Calculated properties

crystal, symmetry, case, functional, remark, result
a-Si3N4 surface bearing 4.3 NH2 groups and 4.3 NH groups per nm², -, "reaction [C6H5O]* + MoO2Cl2 → Cl* + [C6H5O]MoO2Cl at a full inhibitor layer of phenol (bound by phenol → C6H5O* + H*; 1.7 per nm²), 1.16 nm² supercell", r2SCAN+rVV10, not checked against measurements; its edge-sharing tetrahedra may be unusually reactive; one patch of a glass that a learned potential made; the slab has a lower form, "transition-state energy relative to the separated reactants 0.68 eV; ΔE‡ (from the adsorbed state) 2.03 eV; reaction energy before product desorption, relative to the separated reactants -0.50 eV; ΔE_rxn (separated reactants → separated products) 0.51 eV"
pristine am-InGaZnO4 surface, -, "C atom (in C8H24N4Ta; bonded to 3 H and N; one of 8 alike) of the adsorbed product of the step Ta(NMe2)5 → Ta(NMe2)4* + NMe2*, surface coverage 0.86 nm⁻²", PBEsol ΔSCF on r2SCAN+rVV10 geometries, "not checked against measurements; one small patch, and a learned potential made the glass; the product may have lower forms", core-level C 1s binding-energy shift (relative to C bonded to 3 H and N in gaseous Ta(NMe2)5) 0.34 eV
HfZrO4, Pc, "interstitial O, polar orthorhombic phase, Hf and Zr in alternate (001) planes, charge 0, at a 3-fold site of O, C1 symmetry", PBEsol at r2SCAN's lattice, the structure may be metastable in r2SCAN, O–O bond length at the defect 1.447 angstrom
amorphous hydrogenated silicon with 10 at.% hydrogen content (simulated as H12Si108), -, "reaction Si-Si + HF → Si-F + H-Si of one molecule with one Si-Si bond, at one 2.37 Å bond picked as typical, with the attacked Si bonded to 4 Si, and the leaving Si to 4 Si at angles of 90°, 96° and 116° to the bond, with the molecule beside it, before it reacts", r2SCAN+rVV10, a learned potential made the glass, atoms-in-molecules (AIM) charge on the Si undergoing attack -0.14 e; leaving Si Bader charge -0.08 e; net Bader charge on the reacting molecule's F -0.83 e; Bader charge of the transferred hydrogen 0.63 e